First-principles data

We ran r²SCAN+rVV10 on Cl adsorbed on clean AlN(10-10), coverage 8.6 nm⁻² (surface area of 0.93 nm² per cell) (remark: a rebuilt layer, which a real surface needn't reach; from a provisional projection) and found that its arithmetic mean of the Cl-Al ICOHP over added Cl atoms bonded to 1 Al is -7.41 eV and its mean ICOBI per Cl–Al bond, added Cl with 1 Al neighbors is 0.87.

When aluminum (100) surface, bare before adsorption, with 12.6 × 10¹⁴ Cl atoms/cm² adsorbed (surface area of 1.27 nm² per cell) is calculated with r²SCAN+rVV10 (remark: a rebuilt layer, which a real surface needn't reach; from a provisional projection), the arithmetic mean of the Cl-Al ICOHP over added Cl atoms bonded to 1 Al is -7.02 eV and the mean ICOBI per Cl–Al bond, added Cl with 1 Al neighbors is 0.87.